First-principles data

Calculations on the etch step (*O)(*Si)(*SiF)SiF + HF(g) → (*O)(*SiF)SiF2 + *SiH (HF breaking the Si-Si back bond; O inserted in one of its back bonds) on F-Si(100) surface (2×1, 1 F on each dimer atom) (1.18 nm² surface cell) with transition-state theory on RPBE//r2SCAN+rVV10 (remark: r2SCAN+rVV10 missed its lab check on barriers) yield a log10 of the rate of crossing the barrier in s⁻¹ (from the gas at 1 Torr, per free site, 25 °C) of -21.3, a log10 of the rate of crossing the barrier in s⁻¹ (from the gas at 1 Torr, per free site, 250 °C) of -10.9 and a log10 of the rate of crossing the barrier in s⁻¹ (from the gas at 1 Torr, per free site, 600 °C) of -5.2.